DFT results

MgTa2O6 (Amm2); GGA-PBE (remark: doubtful); harmonic average of the effective mass of holes over crystal directions: 3.393 m₀
In3AlO6 (Cm, monoclinic); r2SCAN+D4; harmonic average of the effective mass of holes over crystal directions: 1.492 m₀
SrPbHfTiO6 (I-4); GGA-PBE (remark: doubtful); harmonic average of the effective mass of holes over crystal directions: 1.311 m₀
Bi3SbTe6 (Cm, monoclinic), free-standing 2D crystal, 1 layer thick; DFT-LDA; harmonic average of the effective mass of holes over crystal directions: 0.412 m₀
Sn2GeSe6 (C2/m, monoclinic); r2SCAN+D3(BJ); harmonic average of the effective mass of holes over crystal directions: 0.427 m₀
WTeS (C2/m); vdW-DF2 (remark: doubtful: the result may have an error that comes from the set-up or the analysis); harmonic average of the effective mass of holes over crystal directions: 1.103 m₀
Sc3Ga5BAl3N12 (P31m); r²SCAN; harmonic average of the effective mass of holes over crystal directions: 0.753 m₀; energy of mixing ΔE_mix (reference states: ScGa2AlN4 and ScB2AlN4, both in space group P3m1): -1.839 meV/atom
Al2In4As5P (P1, triclinic); GGA-PBEsol (remark: doubtful: the gap is so narrow that the bands may be inverted); harmonic average of the effective mass of holes over crystal directions: 0.063 m₀
CaMgC4 (Cm, monoclinic); PBEsol+D3; harmonic average of the effective mass of holes over crystal directions: 4.664 m₀
Ge5STe4 (Cm, monoclinic); GGA-PBE; harmonic average of the effective mass of holes over crystal directions: 0.069 m₀
Sc2Ge2Se2S3 (P3m1, trigonal); LDA (VWN); harmonic average of the effective mass of holes over crystal directions: 0.765 m₀
Mg6CdHgF16 (C2/m, monoclinic); r²SCAN (remark: doubtful); harmonic average of the effective mass of holes over crystal directions: 6.484 m₀
InGaAl2O6 (Cm, monoclinic); GGA-PBEsol; harmonic average of the effective mass of holes over crystal directions: 3.229 m₀
ScLaBiFeO6 (R3, rhombohedral); r2SCAN+rVV10 (remark: not the ground state; doubtful); harmonic average of the effective mass of holes over crystal directions: 1.891 m₀
InAl4P5 (R3m, rhombohedral); GGA-PBEsol; harmonic average of the effective mass of holes over crystal directions: 0.362 m₀
MoSeTe (P63mc); PBE+D3(BJ); harmonic average of the effective mass of holes over crystal directions: 1.092 m₀; G_VRH: 41.35 GPa; E_VRH: 98.63 GPa; elastic tensor component C11: 159.2 GPa; elastic tensor component C12: 34.48 GPa